ZrPtSnSe6 in P3m1 was studied in MGGAC (remark: doubtful: the gap is so narrow that the bands may be inverted), where its m_e* equals 0.50 m_0.